Computed values

wurtzite-stannite Cu2ZnGeS4 (Pmn21) by strained cells' stresses (r2SCAN) -> longitudinal elastic stiffness given to AMSET 132 GPa
AlSi3C3N (Pm) by r²SCAN -> ρ_calc 3.23 g cm⁻³, energy above the convex hull of competing phases 59 meV atom⁻¹, cohesive energy (E_coh) 6.23 eV atom⁻¹
hexagonal dinickel silicide(10-13) surface, spin polarisation off by r²SCAN -> surface energy 1.99 J/m^2
tetragonal AuPb3 (I-42m, No. 121) by r2SCAN with the coupling to phonons -> Sommerfeld constant γ from r2SCAN 9.85 mJ/(mol K²)
hexagonal AsRh2Sn (P-6m2, No. 187) by r²SCAN -> magnetization M 0.00 μ_B/atom
rhombohedral AlSbTeZn (R3m, No. 160) by r2SCAN with independent particles and HSE06's gap -> variation of the optical absorption onset with polarisation 0.34 eV, high-frequency dielectric constant ε_∞ in the independent-particle approximation 8.57, maximum theoretical power conversion efficiency (PCE) of a solar absorber layer 500 nm thick 16.7 %, optical absorption coefficient α at 589 nm 0.52 per μm
tetragonal CuIn2PS2 (I-4m2, No. 119) by r²SCAN -> κ_L along the highest-κ direction at 300 K (r2SCAN, BTE) 8.74 W m-1 K-1
monoclinic AuO2Pd (C2/m, No. 12), wavelength: 633, thickness: 10 by r²SCAN (remark: only rough, in a semimetal) -> ω_p,mid/ω_p,max (principal values) 0.74